Simulation summary

compound  symmetry  system  functional  remark  result
Rb$_2$PdH$_4$(100) surface  #136  8.7 Å thick film  HSE  -  calculated smallest direct gap 4.043 eV
CaPd6Sn6  C2/m  Sb substituting for Sn (site 2 of 3), 1 in 12  HSE  -  DOS within ~0.4 eV of E$_F$ 0.323 states/eV per atom
KVCl$_6$  #216  neutral Cl-site vacancy, 32-site supercell, all Δμ = 0 relative to the elemental phases  r²SCAN  -  formation enthalpy 0.33 eV
Cd$_5$Zn$_3$S$_6$Te$_2$  #160  neutral S-site vacancy (site 5 of 6), 48 atoms per supercell  r²SCAN  -  total spin magnetic moment of the cell 0.000 μ_B; largest local magnetic moment (spin contribution) 0.000 μ_B
NbVAl2  P4/mmm  -  MACE-MPA-0 (machine-learned potential)  -  formation energy per atom -0.27 eV per atom
Nb$_4$AuAlC$_2$  #187  -  WC  -  DOS within ~0.2 eV of E$_F$ 0.383 states/eV per atom
SrIn$_2$Bi  -  slab cut parallel to the (100) plane, roughly 10 angstroms thick, using the ordered phase's crystallographic axes, outermost indium atoms replaced by gallium  TM  -  work function φ 3.42 eV
TiVSn$_2$S$_8$  #10  -  r²SCAN  -  magnetic moment 0.09 μB/atom
Co2PtNi  I4/mmm  (100) surface, 5.4 Å film  r2SCAN+rVV10  doubtful: it includes the strain energy of another functional's geometry  surface formation energy 2.66 J/m2
Rb2CdF4  I4/mmm  (001) surface, 13.8 Å film  HSE  -  mean nearest-neighbour (NN) spacing 2.401 Å; slab thickness between the outermost nuclei 11.39 Å; minimum nearest-neighbour distance 2.194 Å
Zr$_3$RhCu$_2$Al$_3$  #157  neutral Zr-site vacancy, 27 atoms per supercell  r2SCAN+D3(BJ)-ATM  -  DOS within ~0.4 eV of E$_F$ 0.687 states/eV per atom
tetragonal BeAg2SnS4  I-4  -  PET-OMat-S (machine-learned potential)  -  formation energy per atom -0.45 eV per atom
Pd$_2$SnSe$_3$  #164  -  PET-OMat-S (machine-learned potential)  -  atomic volume 21.9 A^3/atom
CaPd$_2$PAs  #107  Sn atom occupying an As lattice site, 1 out of 9  GGA-PBEsol  -  substitutional energy 0.41 eV
HfSn$_2$GeO$_8$  #8  neutral Hf on the Sn site (site 1 of 2), 36-site supercell, all Δμ = 0 relative to the elemental phases  HSE  doubtful  formation enthalpy -5.70 eV
Sc$_2$GeTe  #194  Sb atom occupying a Ge lattice site, 1 out of 8  PET-MAD-S 1.6 (machine-learned potential)  -  substitutional energy -0.67 eV